[r2SCAN+rVV10] Cu2ZnSiTe4 (space group I-4), temperature: 300: r2SCAN BTE lattice thermal conductivity along c at 300 K = 8.46 W m⁻¹ K⁻¹